Computed values

Calculations on cubic TiTa4Mo in #216 with PET-OMat-S (machine-learned potential) yield a polycrystalline P-wave velocity of 4.377 km/s, a transverse wave speed c_T in a polycrystalline solid of 2.104 km/s and a θ_D^el of 265.9 K. With HSE, we obtain for tetragonal AgAl2Te4 in #111 an electronic density of states near the Fermi level (within about 0.2 eV) of 0.423 states/eV per atom, a shear modulus (VRH average) of 10.56 GPa, a VRH Young's modulus of 28.31 GPa, an elastic stiffness coefficient c11 of 46.03 GPa, an elastic stiffness coefficient c12 of 31.70 GPa and an elastic stiffness coefficient c13 of 18.20 GPa. With GGA-PBEsol, we obtain for rhombohedral ordered Ge1.5Si1.5N4 in #146 (-3% uniaxial strain along [0001]) a cell volume per atom of 10.4 A^3/atom. With r²SCAN, we obtain for orthorhombic ordered MgS0.5Se0.5 in #59 a cell volume per atom of 18.9 A^3/atom. With r²SCAN, we obtain for CsRbBr2Cl4 in R-3m a shear modulus (VRH average) of 6.57 GPa, a VRH Young's modulus of 16.95 GPa, an elastic stiffness coefficient c11 of 22.92 GPa, an elastic stiffness coefficient c12 of 10.03 GPa and an elastic stiffness coefficient c13 of 4.27 GPa. With Stillinger-Weber (force field), we obtain for rhombohedral ordered Cd0.5Zn0.5S0.5Se0.5 in #160 a cell volume per atom of 23.6 A^3/atom. With PBEsol+SOC, we obtain for trigonal Cs2LiMnH6 in #164 (remark: doubtful: the smearing may have much effect on the result) a maximum on-site orbital magnetic moment (absolute value) of 0.008 Bohr magnetons. With r²SCAN, we obtain for Sc2S2Se in Immm (+1.5% shear strain between [001] and [100]) a hole effective mass (harmonic mean over directions) of 0.355 m₀, an energy relative to the unstrained structure of 0.748 meV/atom and a tangential stress of 0.697 GPa. Calculations on CrCo8 in I4/mmm (+0.8% uniaxial strain along [100]) with SevenNet-0 (machine-learned potential) yield an energy relative to the unstrained structure of 0.276 meV/atom and a uniaxial stress σ (positive in tension) of 1.060 GPa. Calculations on a sheet of GeScGaTe4 with DFT-LDA (remark: doubtful) yield an E_vac − E_F of 5.74 eV. Calculations on rhombohedral RuAgF6 in #148 (-2.4% uniaxial strain along [0001]) with PET-OMat-S (machine-learned potential) yield a cell volume per atom of 16.7 A^3/atom. With evGW0@r2SCAN, we obtain for trigonal SnPt2S3Se3 in #156 (-2.4% biaxial strain in the (0001) plane) a calculated electronic band gap of 1.33 eV. With DFT-LDA, we obtain for hexagonal Co2Ge (dicobalt germanide) in #189 an electronic density of states near the Fermi level (within about 0.2 eV) of 1.522 states/eV per atom, a spin polarization P close to the Fermi level of -60.59 % and a maximum spin magnetic moment on a single atom of 0.926 Bohr magnetons. With r²SCAN, we obtain for Sc4AgCu2Zn in R-3m a K_0 of 90 GPa. Calculations on orthorhombic Co8InSiAl6 in #69 with MACE-MPA-0 (machine-learned potential) yield a shear modulus (VRH average) of 99.93 GPa, a VRH Young's modulus of 253.9 GPa, a Poisson's ratio from the Hill-averaged bulk and shear moduli of 0.270, a polycrystalline P-wave velocity of 6.850 km/s, a transverse wave speed c_T in a polycrystalline solid of 3.843 km/s and a θ_D^el of 557.6 K. Calculations on tetragonal LaPtAs in #109 with DFT-LDA yield an electronic density of states near the Fermi level (within about 0.2 eV) of 0.493 states/eV per atom.